Calculated properties

Compound, Case, Theory, Remark, Change in peak tensile stress relative to the pristine grain boundary [%]
Mo solute occupying a host-atom site in the Σ5 (210)/[001] symmetric tilt GB of fcc Cu, "one Mo atom per 0.14 nm² of boundary, pulled along its normal at 0 K with the lateral lattice held, 30-site bicrystal 3.6 Å across at its narrowest with boundaries 12 Å apart", PBEsol, not checked against measurements; too small to tell from the scatter between runs, 8.0